{"formula": "isolated He⁰–Cd⁰ atom pair", "case": "lowest-energy electronic solution found, head-on encounter, energy as ECM", "xc": "scalar-relativistic ωB97M-V", "remark": "not checked against measurements", "closest-approach distance at 1000 eV [Å]": 0.2785, "closest-approach distance at 3000 eV [Å]": 0.157}
{"formula": "isolated W⁰–Au⁰ atom pair", "case": "lowest-energy electronic solution found, head-on encounter, energy as ECM", "xc": "scalar-relativistic LDA", "remark": "not checked against measurements; lacks spin-orbit coupling, which matters here", "closest-approach distance at 1 eV [Å]": 1.900, "closest-approach distance at 3 eV [Å]": 1.833, "closest-approach distance at 10 eV [Å]": 1.685, "closest-approach distance at 30 eV [Å]": 1.486, "closest-approach distance at 100 eV [Å]": 1.235, "closest-approach distance at 300 eV [Å]": 1.005}
{"formula": "isolated Ir⁰–Pt⁰ atom pair", "case": "lowest-energy electronic solution found, head-on encounter, energy as ECM", "xc": "scalar-relativistic MP2", "remark": "not checked against measurements; lacks spin-orbit coupling, which matters here; far from CCSD(T), as second order isn't enough", "closest-approach distance at 3 eV [Å]": 1.755, "closest-approach distance at 10 eV [Å]": 1.640}
{"formula": "isolated Hf⁰–Os⁰ atom pair", "case": "lowest-energy electronic solution found, head-on encounter, energy as ECM", "xc": "scalar-relativistic PBE0", "remark": "not checked against measurements", "closest-approach distance at 300 eV [Å]": 0.975, "closest-approach distance at 1000 eV [Å]": 0.756, "closest-approach distance at 3000 eV [Å]": 0.576}
{"formula": "isolated B⁰–Pb⁰ atom pair", "case": "lowest-energy electronic solution found, head-on encounter, energy as ECM", "xc": "scalar-relativistic CCSD(T)", "remark": "not checked against measurements", "closest-approach distance at 300 eV [Å]": 0.654, "closest-approach distance at 1000 eV [Å]": 0.4387}
{"formula": "isolated Tc⁰–Ir⁰ atom pair", "case": "lowest-energy electronic solution found, head-on encounter, energy as ECM", "xc": "scalar-relativistic MP2", "remark": "not checked against measurements; lacks spin-orbit coupling, which matters here", "closest-approach distance at 30 eV [Å]": 1.383, "closest-approach distance at 100 eV [Å]": 1.170}
{"formula": "an isolated pair of neutral N and Fe atoms", "case": "lowest electronic state found, head-on collision, by centre-of-mass energy", "xc": "scalar-relativistic PBE0", "remark": "not checked against measurements", "closest-approach distance at 1000 eV [Å]": 0.356, "closest-approach distance at 3000 eV [Å]": 0.2211}
{"formula": "isolated Si⁰–Ga⁰ atom pair", "case": "lowest-energy electronic solution found, head-on encounter, energy as ECM", "xc": "scalar-relativistic LDA", "remark": "not checked against measurements", "closest-approach distance at 1000 eV [Å]": 0.4716, "closest-approach distance at 3000 eV [Å]": 0.3146}
{"formula": "isolated Ge⁰–Sr⁰ atom pair", "case": "lowest-energy electronic solution found, head-on encounter, energy as ECM", "xc": "scalar-relativistic PBE0", "remark": "not checked against measurements", "closest-approach distance at 1 eV [Å]": 2.191, "closest-approach distance at 3 eV [Å]": 1.989, "closest-approach distance at 10 eV [Å]": 1.684, "closest-approach distance at 30 eV [Å]": 1.402, "closest-approach distance at 100 eV [Å]": 1.098, "closest-approach distance at 300 eV [Å]": 0.838}
{"formula": "isolated Te⁰–Re⁰ atom pair", "case": "lowest-energy electronic solution found, head-on encounter, energy as ECM", "xc": "scalar-relativistic ωB97M-V", "remark": "not checked against measurements", "closest-approach distance at 1000 eV [Å]": 0.752, "closest-approach distance at 3000 eV [Å]": 0.554}
{"formula": "isolated Ti⁰–Os⁰ atom pair", "case": "lowest-energy electronic solution found, head-on encounter, energy as ECM", "xc": "scalar-relativistic LDA", "remark": "not checked against measurements; lacks spin-orbit coupling, which matters here", "closest-approach distance at 1 eV [Å]": 1.453, "closest-approach distance at 3 eV [Å]": 1.426, "closest-approach distance at 10 eV [Å]": 1.353, "closest-approach distance at 30 eV [Å]": 1.229, "closest-approach distance at 100 eV [Å]": 1.036}
{"formula": "isolated Br⁰–Mo⁰ atom pair", "case": "lowest-energy electronic solution found, head-on encounter, energy as ECM", "xc": "scalar-relativistic r2SCAN", "remark": "not checked against measurements", "closest-approach distance at 1 eV [Å]": 1.870, "closest-approach distance at 3 eV [Å]": 1.796, "closest-approach distance at 10 eV [Å]": 1.635, "closest-approach distance at 30 eV [Å]": 1.417, "closest-approach distance at 100 eV [Å]": 1.140, "closest-approach distance at 300 eV [Å]": 0.885}